Calculated properties

NaCuF3 (Pnma), (001) surface, 5.4 Å film by PBEsol+DMFT → largest long-lived d-shell local moment in the paramagnetic state 0.964 μ_B, largest instantaneous d-shell magnetic moment 0.986 μ_B
L12 Fe3Ga, Bi-for-Ga substitution (Bi_Ga), sublattice concentration 1/8 by PBEsol+DMFT → largest long-lived d-shell local moment in the paramagnetic state 1.848 μ_B, largest instantaneous d-shell magnetic moment 2.364 μ_B
AlB2-type manganese diboride, Se-for-B substitution (Se_B), sublattice concentration 1/16 by PBEsol+DMFT → largest long-lived d-shell local moment in the paramagnetic state 2.491 μ_B, largest instantaneous d-shell magnetic moment 2.985 μ_B
InMnGaF6 (P312), neutral Li interstitial, 27-atom cell by PBEsol+DMFT → largest long-lived d-shell local moment in the paramagnetic state 4.917 μ_B, largest instantaneous d-shell magnetic moment 4.925 μ_B